Calculated properties

Crystal, Space group, Case, Method, Remark, Result
N3TaZn2, "Pmc21, orthorhombic", -, "derived from HSE06, and from the study of self-trapping (r²SCAN+rVV10, with the carrier's self-interaction removed), with any spin-orbit correction", -, "calculated band gap, with any spin-orbit shift, less the depth of the self-trapped hole's level 1.50 eV"
alpha-lead dioxide, "Pbcn, orthorhombic", (111)-oriented surface, r²SCAN+rVV10, -, surface energy 1.1 J/m²
Ge2O6Si, "Ibam, orthorhombic", -, r2SCAN, -, volume 15 Å³ per atom
InNbPd6, "P4/mmm, tetragonal", (001)-oriented surface, "BEEF-vdW, on RPBE's structures", -, adsorption energy of O by BEEF-vdW 0.73 eV
HfIrZr, "Pnma, orthorhombic", (210)-oriented surface, r2SCAN, -, work function 4.0 eV
YSnGe, Cmcm, (111) surface, r2SCAN, -, surface energy 0.8 J/m²
half-Heusler NiSnTh, -, -, r2SCAN, -, magnetic moment 0.0 μB per atom
Cu5S7Sn2, "C2, monoclinic", (22-3)-oriented surface, r2SCAN, "on the first side of (22−3), with the saddle 0.84 eV below the gas", barrier to splitting gaseous H2O in r2SCAN 0.00 eV